a normal Si–O bond near the SiO$_2$/SiC interface on the polar faces of the 4H polytype, in interface model 3 (0.2 Å into the amorphous SiO2 from interface 1, the Si face, (0001), of 4H-SiC against SiO2, total charge 0, reaction: Si-O + H2 → Si-H + H-O) was studied in HISS + transition-state theory with a kT/h prefactor (remark: one path at one site in one model; not checked against measurements), where its log10 of the zero-point-corrected forward rate per second (at 125 °C) equals -15.3, its log10 of the zero-point-corrected forward rate per second (at 400 °C) equals -3.5, its log10 of the zero-point-corrected reverse rate per second (at 125 °C) equals -11.5 and its log10 of the zero-point-corrected reverse rate per second (at 400 °C) equals -1.3.
Within HSE06 ΔSCF on r2SCAN geometries, an O atom (neighbours Ga at 1.82 Å (which has 4 O), Zn at 1.93 Å (4 O), Zn at 1.95 Å (4 O); 3.23 Å from the defect) at an O vacancy holding one H (charge -1; as H on metal; the missing O was bonded to 1 Ga and 2 Zn; nearest metals Zn at 1.4 Å, Ga at 1.6 Å, Zn at 2.3 Å, Zn at 3.2 Å and Zn at 3.3 Å) in amorphous Ga-Zn mixed oxide with a molar Ga-to-Zn ratio of 1:2 (remark: not checked against measurements; a learned potential made the glass; metals trap two of the electrons, and in HSE06 such forms are almost never as stable as charge +1; without the cell's charged background, about 0.2 eV higher per unit of positive charge) is found to have a core-level O 1s binding-energy shift (relative to its element's mean in the defect-free film) of -0.19 eV.